Computed values

r2SCAN+rVV10 predicts that the band of the Hf-O stretch of O bonded to Hf and O (mixed with the bend of OH bonded to Hf and Si; 2 modes per cell) at the reacting site after the step O-HfCl3* + H2O2 → O-HfCl2(OOH)* + HCl (earlier: HfCl4 binds at O-H and loses Cl as HCl) on Q³ α-cristobalite SiO2(101) surface (4.9 SiOH nm⁻²) (in-plane cell area of 1.6 nm²) (remark: the product may have lower forms; less sure, as it couples to atoms that were held) has a participation of the named motion in the band of 43 %.